Within DFT-HSE06, TaNb₂N₅ in Cmc2₁ is found to have a calculated direct band gap of 2.02 eV.
CaPdP in P6₃/mmc was studied in r2SCAN, for the best-conducting or the mean polarisation, where its first plasmon energy E_p (best-conducting or mean polarisation) equals 3.63 eV.